According to HSE06 on r2SCAN geometries, an O atom (bonded to 1 Ga and 2 Zn; 2.60 Å from the defect) at an O vacancy holding one H (charge -1; as H on metal; the missing O was bonded to 1 Ga and 3 Zn; nearest metals Zn at 1.8 Å, Zn at 1.9 Å, Ga at 2.3 Å, Zn at 2.4 Å and Zn at 3.3 Å) in amorphous ternary oxide containing gallium and zinc in a mole ratio of 1 to 2 (remark: such values missed their lab check; a learned potential made the glass; metals trap two of the electrons, and in HSE06 such forms are almost never as stable as charge +1; includes a lasting rearrangement of the glass) has an electric quadrupole coupling constant C_Q of the O-17 nucleus of 5.08 MHz.

At the HSE06 on r2SCAN geometries level, an In atom (neighbours O at 2.06, 2.17, 2.25 and 2.25 Å; nearest metal Zn at 2.94 Å; 3.85 Å from the defect) with the most spin in its sphere at an O vacancy with one H 6.0 Å away (charge 0; as H on metal; the missing O was bonded to 1 In and 2 Ga; the metals nearest to the vacant site are In at 2.0 Å, Zn at 2.2 Å, Ga at 2.5 Å, Ga at 3.0 Å and In at 3.1 Å) in In-Ga-Zn oxide (amorphous, 2:3:1 metal atomic ratio) (remark: not checked against measurements; a learned potential made the glass; this method's Ga and In couplings were 30 to 70% too small in two measured radicals; the isotropic part lacks core polarization; this form is never the stable one in HSE06) shows a ¹¹⁵In Fermi contact hyperfine coupling of 4584 MHz, a ¹¹⁵In A-tensor principal value (smallest by absolute value) of 4489 MHz, a ¹¹⁵In A-tensor principal value (middle by absolute value) of 4490 MHz and a largest-magnitude principal value of the ¹¹⁵In hyperfine tensor of 4773 MHz.

According to HSE06 on r2SCAN geometries, an O atom (bonded to 3 In and 1 Ga; 3.16 Å from the defect) at an O vacancy (charge 0; the missing O was bonded to 2 In and 2 Zn; nearest metals Zn at 1.4 Å, Zn at 1.5 Å, In at 2.4 Å, In at 2.6 Å and Zn at 3.6 Å) in amorphous In-Ga-Zn oxide (In:Ga:Zn = 3:1:1) (remark: such values missed their lab check; a learned potential made the glass) has an electric quadrupole coupling constant C_Q of the O-17 nucleus of 4.40 MHz.

According to optB88-vdW//rev-vdW-DF2, the reaction Ru(Me-amd)2(CO)2* → Ru(CH3NC(CH3)NCH2)(Me-amd)(CO)2* + H* on Ru(0001) precovered with 5.7 NH per nm² (1.59 nm² cell, Me-amd: N,N'-dimethylacetamidinate) (remark: the same calculation in rev-vdW-DF2 missed its lab check on clean surfaces' barriers; the clean surface was searched harder than the layer) has a transition-state energy relative to that on the clean surface, both referenced to the gas phase of 1.37 eV.

At the PBEsol ΔSCF on HSE06+D3(BJ) geometries level, an O atom (bonded to 1 H at 0.97 Å and 2 Al at 1.78 to 2.04 Å; 0.0 Å from the defect's centre; 1.7 Å into the amorphous Al2O3 from the interface) at an O dangling bond (backed by one Al) (charge -1; 1.7 Å into the amorphous Al2O3 from the interface) in a stack of a-Al2O3 on monolayer WSe2 (remark: atoms' shifts narrowly missed their lab check; one small model of the interface; includes a wider rearrangement of the stack; a bond of the stack has broken; the defect has rebonded away from its first site) shows a XPS binding-energy shift of O 1s from the same atom's defect-free value of 0.32 eV, an initial-state part of the defect-induced O 1s BE shift (same atom, with vs. without the defect) of 0.01 eV and an O 1s chemical shift due to final-state effects, relative to the same atom in the defect-free system of 0.31 eV.

According to PW6B95-D3(BJ)//ωB97X-D3(BJ), the gas-phase insertion ScBr3 + SiF2 → Sc(SiBrF2)Br2 (remark: the same calculation in ωB97M-V missed its lab check on transition metals' reaction enthalpies; a species has a lower isomer; the bond is only partly broken in the product) has a Δ_rH(298 K) of -80.2 kJ mol⁻¹.

According to r2SCAN on r2SCAN+rVV10 geometries, an Al atom (in CH6AlN2; bonded to N and C, and to 2 N of the surface) of the adsorbed product of the step N-AlMe2* + N2H4 → N-AlMe(NHNH2)* + CH4 (earlier: AlMe3 monomer binds at N-H and loses Me as CH4) on (10-10)-oriented AlN whose outermost Al atoms each carry one NH2 and whose outermost N atoms each carry one H (coverage 1.08 per nm²) (remark: the product may have lower forms) has a ground-state q_Bader(Al) of 2.38 e, a Q_Bader of Al (final state, incl. core-hole charge) of 2.60 e and an increase in the adsorbate's Bader electron population with the core hole (an overestimate of the charge transfer) of 0.38.

According to r2SCAN ΔSCF on r2SCAN+rVV10 geometries, a surface Cl atom (bonded to Ta of the adsorbate; 2.2 Å above the adsorbate-free surface's top heavy atom) beside reacted TaF5 (turned into ClF5Ta (with Cl from the slab, on Si)) on Si(100)-(2×1), with one Cl on each dimer atom (coverage 0.85 per nm²) (remark: its lab check passed, but had no case like this; other products may be lower) has a Cl 2p3/2 core ionization energy (relative to the vacuum level of the surface with no adsorbate, calibrated using one experimental peak) of 204.50 eV.

According to RPBE, Cl diffusion along the Σ7 (321)[-111] symmetric tilt grain boundary in fcc Rh (remark: the same calculation in r2SCAN missed its lab check) has a migration energy of the Cl–vacancy pair on Rh sites along [-111] of 1.48 eV, a migration energy of the Cl–vacancy pair on Rh sites along [1-45] of 1.61 eV, a migration activation energy E_m of interstitial(cy) Cl parallel to [-111] of 0.89 eV and a migration activation energy E_m of interstitial(cy) Cl parallel to [1-45] of 0.89 eV.

According to DFT (r2SCAN), Sc_Al at the Al3Sc(111)//Ru(0001) CSL interface (one antisite atom per 0.87 nm², matched at 3:13 surface cells, rotated by 16.1°, Ru strained by 2.7% and 2.7%) (remark: this method missed its lab check; an idealized interface, with no sites tried inside the Ru; the conductor would break within itself first) has a Rice–Wang work-of-separation change per antisite atom with the antisite on the Ru fracture surface, negative if embrittling of -0.52 eV and a change in the work of separation per area (antisite atom on the Ru fracture surface) of -0.10 J/m².

At the harmonic transition-state theory on rev-vdW-DF2 level, the reaction CO2* → CO* + O* on Ir(211) precovered with 9.1 CO per nm² (1.09 nm² cell) (remark: this method missed its lab check on clean surfaces' barriers) shows a log10(k_f/s⁻¹) at 200 °C of -0.1, a log10(k_f/s⁻¹) at 300 °C of 1.8, a log10(k_f/s⁻¹) at 400 °C of 3.1, a lg(k_rev/s⁻¹) at 300 °C, site-normalised, unit coverages of 6.3 and a log10 of the reactive uptake coefficient at 300 °C, excluding site blocking by the layer of -11.3.

At the B3LYP-D4/C-PCM with no outer waters level, [Cd(C2H7O7P2)(H2O)4]+ in water (octahedral, singlet, ligand bound by 1 alcohol OH and 1 phosphoryl O, protonated at coordinated alcohol O and phosphoryl O ×3; ligand, in any protonation state: 1-hydroxyethane-1,1-diphosphonate) shows a Cd–O(phosphoryl) bond length of 2.270 Å, a Cd–OH (ligand alcohol) bond distance of 2.457 Å, a shortest Cd–O(water) distance of 2.303 Å and a longest Cd–O(aqua) distance of 2.357 Å.